Calculated properties

Task: estimate the PBEsol result for orthorhombic Ta₂NbRu₃GeSi₂ (Amm2).
Answer: enthalpy of formation -0.58 eV/atom

Q: What does SevenNet-0 (machine-learned potential) give for SrCaAuAl (Amm2)?
A: The enthalpy of formation is -0.51 eV/atom.

Task: estimate the PET-OMAD-S (machine-learned potential) result for rhombohedral Ir₆Te₃S (R3).
Answer: enthalpy of formation 0.29 eV/atom

Q: What does SOGGA give for monoclinic MgSc₃Ru₂Ir₂Zn₄ (Cm) (remark: doubtful: it includes the strain energy of another functional's geometry)?
A: The enthalpy of formation is -0.39 eV/atom.

Task: estimate the RPA@r2SCAN result for Cr6RuPd (Pm-3) (remark: doubtful: it includes the strain energy of another functional's geometry).
Answer: enthalpy of formation 0.14 eV/atom

Task: estimate the r2SCAN result for cubic Ca₄H₃F₅ (P-43m).
Answer: enthalpy of formation -2.90 eV/atom

Task: estimate the r2SCAN+D3(BJ) result for V2Sn2S3Se5 (Cm) (remark: doubtful).
Answer: enthalpy of formation -0.68 eV/atom

Task: estimate the MS0 result for Sr2CdSb2 (Cmc21) (remark: doubtful: it includes the strain energy of another functional's geometry).
Answer: enthalpy of formation -0.90 eV/atom

Q: What does SevenNet-l3i5 (machine-learned potential) give for NbWGe2Si2 (C2/m)?
A: The enthalpy of formation is -0.23 eV/atom.

Task: estimate the PET-OMAD-S (machine-learned potential) result for monoclinic WMoSe₂Te₂ (C2/m) (remark: doubtful: it includes the strain energy of another functional's geometry).
Answer: enthalpy of formation -0.37 eV/atom

Task: estimate the rev-vdW-DF2 result for tetragonal Ta₄Nb₄Mo (I4/mmm) (remark: doubtful: it includes the strain energy of another functional's geometry).
Answer: enthalpy of formation -0.05 eV/atom

Q: What does HSE06 give for trigonal Hf₆CN₂ (P-31m) (remark: doubtful: it includes the strain energy of another functional's geometry)?
A: The enthalpy of formation is -1.11 eV/atom.

Q: What does TPSS give for AlInB4N2Sb4 (Cm) (remark: doubtful: it includes the strain energy of another functional's geometry)?
A: The enthalpy of formation is 0.14 eV/atom.

Task: estimate the r2SCAN result for orthorhombic YCuS₂ (Pnma).
Answer: enthalpy of formation -1.63 eV/atom

Q: What does r2SCAN give for trigonal Co₆NiCu₃ (P3m1)?
A: The enthalpy of formation is 0.06 eV/atom.

Task: estimate the PET-OMat-S (machine-learned potential) result for Hf3TiAs4 (P3m1).
Answer: enthalpy of formation -0.96 eV/atom

Task: estimate the TM result for monoclinic Zn₃Ta₂O₈ (C2/c) (remark: doubtful: it includes the strain energy of another functional's geometry).
Answer: enthalpy of formation -2.21 eV/atom

Task: estimate the vdW-DF-cx result for trigonal Pt₂AuAg₃ (P-3m1) (remark: doubtful: it includes the strain energy of another functional's geometry).
Answer: enthalpy of formation -0.04 eV/atom

Task: estimate the PET-OMat-S+D3(BJ) (machine-learned potential) result for monoclinic AlGa₃Se₄TeS (Pm).
Answer: enthalpy of formation -0.58 eV/atom

Q: What does PET-OMat-S (machine-learned potential) give for NbW2Mo8 (C2/m)?
A: The enthalpy of formation is -0.04 eV/atom.

Task: estimate the PBEsol+D3 result for rhombohedral Hg₃ZnTe₄ (R3m) (remark: doubtful: it includes the strain energy of another functional's geometry).
Answer: enthalpy of formation -0.08 eV/atom

Task: estimate the r2SCAN+SOC result for orthorhombic CsKZnSn (Ama2) (remark: doubtful: it includes the strain energy of another functional's geometry).
Answer: enthalpy of formation -0.24 eV/atom

Task: estimate the SevenNet-0 (machine-learned potential) result for orthorhombic LaCoRhPt₃ (Imma) (remark: not the ground state).
Answer: enthalpy of formation -0.56 eV/atom

Q: What does PBEsol give for SrPbGeSe4 (Ama2)?
A: The enthalpy of formation is -0.86 eV/atom.